Calculated properties

[optB86b-vdW] trigonal Al2CS (space group P-3m1): formation energy = -0.66 eV/atom
[r2SCAN+rVV10] triclinic Bi4(P2Se6)3 (space group P-1): formation energy = -0.25 eV/atom